Computed values

With ωB97M-V/SMD//B3LYP-D4, we obtain for water-solvated SiF₃-Ge(SiH₃)₃ (reactant state, dash marks the bond to be attacked) a Si-Ge WBO (bond to leaving group) of 0.93, an IAO-derived charge of the silicon center of 1.73 e, an intrinsic atomic orbital (IAO) charge of the departing germanium of -0.39 e, a HOMO energy of -9.930 eV and an E_LUMO (possibly a diffuse state) of 0.764 eV.
With ωB97M-V/SMD//B3LYP-D4, we obtain for the first transition state in the aqueous oxidation of the Si-Ge bond of SiH2(OH)-GeH3 (a cluster model of SiGe) by H2O2 with F⁻ (3 further explicit waters, etchant at 1 mol/L, its parts already together, multistep oxidation; at this point: Si-O forms and H transfer) a Si-Ge WBO (bond to leaving group) of 0.91, an IAO-derived charge of the silicon center of 0.91 e, an intrinsic atomic orbital (IAO) charge of the departing germanium of 0.13 e and a Wiberg bond index of the forming Si–O bond of 0.29.
With ωB97M-V/SMD//B3LYP-D4, we obtain for the second transition state of Si-Ge bond breaking during aqueous etching of SiGe with HF (modeled by the SiF₃-Ge(GeH₃)₃ cluster) (3 further explicit waters, etchant at 1 mol/L, associative path; at this point: Si-Ge breaks) a Si-Ge WBO (bond to leaving group) of 0.17, an IAO-derived charge of the silicon center of 2.13 e and an intrinsic atomic orbital (IAO) charge of the departing germanium of -0.45 e.
With ωB97M-V/SMD//B3LYP-D4, we obtain for the first intermediate in the aqueous cleavage of the Si-Ge bond of SiH2-Ge on an edge of a ten-atom cage cut from silicon and capped with H, as on a (100) face, with Si elsewhere (a cluster model of SiGe) by F⁻ (3 further explicit waters, etchant at 1 mol/L, associative path; at this point: adduct) a Si-Ge WBO (bond to leaving group) of 0.73, an IAO-derived charge of the silicon center of 0.59 e, an intrinsic atomic orbital (IAO) charge of the departing germanium of -0.23 e and a Wiberg bond order of the new Si–F bond of 0.29.
Calculations on the second intermediate in the aqueous oxidation of the Si-Ge bond of Si(OH)3-Ge(GeH3)3 (a cluster model of SiGe) by peracetic acid (3 further explicit waters, etchant at 1 mol/L, multistep oxidation; at this point: adduct) with ωB97M-V/SMD//B3LYP-D4 yield a Si-Ge WBO (bond to leaving group) of 0.81, an IAO-derived charge of the silicon center of 1.57 e and an intrinsic atomic orbital (IAO) charge of the departing germanium of -0.23 e.
Calculations on the second transition state in the aqueous oxidation of the Si-Ge bond of SiH(OH)2-GeH3 (a cluster model of SiGe) by H2SO5 (3 further explicit waters, etchant at 1 mol/L, its parts already together, multistep oxidation; at this point: H transfer) with ωB97M-V/SMD//B3LYP-D4 yield a Si-Ge WBO (bond to leaving group) of 0.90, an IAO-derived charge of the silicon center of 1.23 e and an intrinsic atomic orbital (IAO) charge of the departing germanium of 0.18 e.